When a freestanding (111)-oriented cubic Fm-3m HfO2 thin film with a thickness of 5 cation layers (with 2 adsorbed H2O per face in a 44 Å² surface unit cell) is calculated with PBEsol on r²SCAN+rVV10 geometries (remark: not checked against measurements; the film left that phase as it relaxed, and what it became depends on the search), the slab energy in excess of the bulk crystal and free H2O at 0 K, divided by the total area of both surfaces is -0.057 J/m^2. We ran collision-limit rate theory on r²SCAN-D4//ωB97X-D3(BJ) on the protolytic elimination of HCl from ScH2Cl + H2 to form ScH3 in the gas phase (remark: the same calculation in ωB97M-V missed its lab check on rates; no saddle was found, and the real rate may be far lower) and found that its upper-bound log₁₀[k_∞(100 °C)/(cm³ molec⁻¹ s⁻¹)] is -41.1, its upper-bound log₁₀[k_∞(200 °C)/(cm³ molec⁻¹ s⁻¹)] is -34.2, its upper-bound log₁₀[k_∞(300 °C)/(cm³ molec⁻¹ s⁻¹)] is -29.8 and its upper-bound log₁₀[k_∞(400 °C)/(cm³ molec⁻¹ s⁻¹)] is -26.7. When an O atom (bonded to 2 In and 2 Zn; 3.70 Å from the defect) at an O vacancy holding one H (charge -1; as H on metal; the missing O was bonded to 3 In; nearest metals In at 1.7 Å, In at 2.3 Å, In at 2.5 Å, In at 3.0 Å and In at 3.0 Å) in amorphous In-Zn-O with In:Zn = 2:1 is calculated with r²SCAN (remark: such values missed their lab check; a learned potential made the glass; the structure isn't a minimum in HSE06; it may ionize in a larger cell; metals trap two of the electrons, and in HSE06 such forms are almost never as stable as charge +1), the ¹⁷O quadrupole coupling constant (C_Q) is 2.16 MHz and the asymmetry η_Q of the quadrupole coupling tensor is 0.81. We ran r²SCAN on Fe on Hf's site in HfSiO4 (I41/amd) (in its lowest form at each charge) (remark: not checked against measurements) and found that its relaxation volume (charge state -1, electron reservoir at the VBM) is -2.4 Å^3 and its relaxation volume for q = -1, E_F at the CBM is -6.4 Å^3. We ran HISS on an O vacancy near the interface of amorphous La2O3 on amorphous SiO2 (6.1 Å into the amorphous La2O3 from interface 1, at a site bonded to 4 La, Fermi level at the VBM of amorphous La2O3, against O2 molecules) (remark: one site in one model; includes a wider rearrangement of the stack; not checked against measurements) and found that its formation energy of the 0 charge state is 6.27 eV and its formation energy of the -1 charge state is 10.73 eV. We ran r²SCAN+rVV10//rev-vdW-DF2 on adsorbed NbCl5 reacting with adsorbed Si to give adsorbed NbCl4 plus adsorbed SiCl on the Si-terminated (10-12) surface of NbSi2 precovered with 13.7 Si per nm² (cell cross-section 1.53 nm^2) (remark: the same calculation in rev-vdW-DF2 missed its lab check on clean surfaces' barriers; the layer has a lower arrangement that the search missed; the clean surface was searched harder than the layer) and found that its E_TS(covered) − E_TS(clean), both relative to the gas phase is 0.97 eV. When outward diffusion of N at the Si-terminated TaSi2(10-12) surface (the most weakly bound atom of an adsorbed layer of 4.9 N atoms/nm² (5 per cell), with the others left on the surface, from its most stable site up to 2.15 Å deep to that on the surface) is calculated with rev-vdW-DF2 (remark: not checked against measurements), the overall electronic energy barrier (w/o ZPVE) is 0.49 eV, the ZPE correction to the activation energy is -0.02 eV and the pre-exp. factor (300 °C) is 9.3e+12 s⁻¹. We ran RPBE + transition-state theory with a kT/h prefactor on an O vacancy near the interface between amorphous HfO2 and monolayer MoS2, HfO2 on top (1.6 Å into the amorphous HfO2 from interface 2, total charge 0, reaction: the O vacancy + H2 → 2 H on its cations) (remark: one path at one site in one model; not checked against measurements) and found that its log10 of the ZPE-corrected reverse rate constant in s⁻¹ at 125 °C is 6.5 and its log10 of the ZPE-corrected reverse rate constant in s⁻¹ at 400 °C is 9.4. When a slab model of the monoclinic Hf0.5Zr0.5O2 (011) surface (P21/c, free-standing, 8 cation layers) (Hf and Zr on alternating planes, each surface covered with 1 HF per 38 Å² cell) is calculated with r²SCAN+rVV10 (remark: not checked against measurements; sensitive to the arrangement of H), the mean cation–anion bond length in cation layer 7 (numbered from the higher-vacuum-level side) is 2.132 Å and the mean cation–anion bond length in cation layer 8 (numbered from the higher-vacuum-level side) is 2.085 Å. We ran HSE06 on P42/nmc-phase ZrO2 whose cation sites are 6.25% Y and whose anion sites are 3.12% H (fully relaxed Zr30Y2O62H2 supercell, one special quasi-random structure) (remark: not checked against measurements) and found that its calculated VBM–CBM gap (counting any defect levels) is 5.4 eV. We ran optB86b-vdW on r²SCAN geometries on a Pt interstitial defect (Pt_i) in cubic ruthenium monosilicide (RuSi) (Pm-3m) (remark: not checked against measurements; it pushes an atom of Si off its site) and found that its solution energy of Pt relative to bulk Pt is 7.16 eV. When the reaction Al(CH3)3* → Al(CH3)2* + CH3* on Al/Ni-terminated NiAl(110) precovered with 3.0 Me-amd per nm² (1.64 nm² cell, Me-amd: N,N'-dimethylacetamidinate) is calculated with r²SCAN+rVV10//rev-vdW-DF2 (remark: the same calculation in rev-vdW-DF2 missed its lab check on clean surfaces' barriers; the saddle has no imaginary mode on a rigid slab; it binds differently on the clean surface; the clean surface's cell may differ in width), the E_TS(covered) − E_TS(clean), both relative to the gas phase is 1.27 eV. When a Ru atom (bonded to 8 C, and to W of the surface) of intact adsorbed RuCpEt(CO)2 on W(110) (clean surface) (surface coverage 0.88 nm⁻²) is calculated with RPBE ΔSCF on r²SCAN+rVV10 geometries (remark: its lab check passed, but had no case like this; its calibration, in a metal, may not carry over; less sure for a transition metal in a compound), the BE(Ru 3d5/2) relative to the Fermi edge with single-line experimental calibration is 280.56 eV. When an extra Cl atom in amorphous Ru80P20 (in one cell, at the highest saddle of the easiest endless path, with nearby atoms Ru 2.25, Ru 2.27, Ru 2.29, Ru 2.37 Å away) is calculated with r²SCAN (remark: a learned potential made the glass), the AIM charge of Cl is -0.48 e, the rough estimate of the partial volume of chlorine is 21.6 Å^3 and the largest shift in a host atom's position (one ruthenium atom) is 1.32 Å. When the reaction IrO(EtCp)* → Ir(EtCp)* + O* on Ir(100) is calculated with harmonic transition-state theory on r²SCAN+rVV10//rev-vdW-DF2 (remark: the same calculation in rev-vdW-DF2 missed its lab check on barriers; an adsorbate's ring lies on the surface, and has nearly left its metal), the 200 °C forward rate constant, log10(k/s⁻¹) is 7.4, the 300 °C forward rate constant, log10(k/s⁻¹) is 8.3 and the 400 °C forward rate constant, log10(k/s⁻¹) is 8.9. When the aqueous cleavage of the Si-O bond of Si(C2H5)(CH3)2-OSiH3 (a cluster model of a silylated oxide or low-k film) by OH⁻ (3 further explicit waters, etchant at 1 mol/L, associative path) is calculated with ωB97M-V/C-PCM//B3LYP-D4 (remark: this method missed its lab check; the change with temperature is unreliable), the decadic logarithm of the Eyring–Polanyi rate per bond in s⁻¹ at 80 °C with etchant at 1 mol dm⁻³ is 1.1.